DFT results

HSE12s run on SmLa2O4Cl (#123) finished: net magnetization = 0.62 Bohr magnetons per atom
LDA run on Ba2CoPO6 (#225), spins alternating (111) planes finished: DOS within ~0.4 eV of EF = 0.451 states/eV per atom, highest spin moment of any atom = 2.669 μB
r2SCAN+SOC run on La2CrAlO6 (P4/mmm) (remark: not the ground state) finished: highest spin moment of any atom = 2.732 μB, largest orbital moment magnitude on any atom = 0.022 μB
PBEsol run on Mg2CdZn2Se5 (#119) (remark: without LO-TO splitting) finished: top zone-centre optical mode = 333 cm-1
BEEF-vdW run on MoW3Rh8 (Cm), Imm2 order (remark: doubtful: it includes the strain energy of another functional's geometry) finished: configurational energy (Cm ordering taken as zero) = 0.103 meV/atom
r2SCAN run on SrAg6Si2 (#123) finished: DOS within ~0.2 eV of EF = 0.279 states/eV per atom, Young's modulus (Voigt–Reuss–Hill average) = 95.45 GPa, second-order elastic constant C11 = 136.4 GPa, second-order elastic constant C12 = 45.95 GPa, second-order elastic constant C13 = 72.98 GPa, second-order elastic constant C44 = 49.00 GPa
MACE-MPA-0 (machine-learned potential) run on Co5Ge (#164) (remark: doubtful: the cell is unstable against strain in DFT) finished: bulk modulus B0 = 210 GPa
HSE06 run on AlN (Fm-3m), -0.75% uniaxial strain along [001] finished: calculated VBM–CBM gap = 6.04 eV [experimental value: unstrained AlN (P63mc): band gap = 6.28 eV]
EV93 run on calcium ferrite-type CaAl2O4 (Pnma), at 12 GPa finished: calculated VBM–CBM gap = 5.22 eV
HSE06 run on Au2InGaS4 (#121) finished: calculated smallest direct gap = 0.490 eV
SG4 run on SnMo3SSe7 (P3m1) finished: calculated VBM–CBM gap = 0.00 eV
BEEF-vdW run on ZrNbCu2Sn4 (#35), P4mm order finished: DOS within ~0.4 eV of EF = 0.348 states/eV per atom
PBEsol run on BSb (#136) finished: calculated smallest direct gap = 0.719 eV
HSE06+D3 run on La2PbI2 (#166), +0.5% biaxial strain in the (001) plane finished: strong-absorption edge at α = 10 × 10⁴ cm⁻¹ = 1.109 eV, 589 nm reflectivity = 24.16 %, refractive index at 589 nm = 2.416, extinction coefficient at 589 nm = 1.036, refractive index at 193 nm = 1.700, extinction coefficient at 193 nm = 1.901
WC run on Co3Pb (#63) finished: net magnetization = 0.84 Bohr magnetons per atom
PBEsol run on Ba2MnAl2O6 (R-3m) finished: density = 4.900 g/cm^3, average nearest-neighbor distance = 1.930 angstrom, a-axis lattice constant = 5.787 angstrom, lattice parameter c = 16.81 angstrom, mean Al-site bond distance (CN = 3) = 1.708 angstrom